Calculated properties

Compound	Symmetry	Case	Method	DOS near E$_F$ (about ±0.2 eV) [states/eV per atom]	E$_{strain}$ [meV atom⁻¹]	Direction-averaged in-plane stress σ$_{ip}$ (positive for tension) [GPa]
In$_2$Ti$_4$CO	P$\bar{3}$m1	ε$_{biax}$ = -1% in the (0001) plane	DFT (PBEsol)	0.525	2.530	-2.684
SnNiCu$_2$	Cmcm	ε$_{biax}$ = +0.5% in the (001) plane	DFT-LDA	0.427	0.393	1.107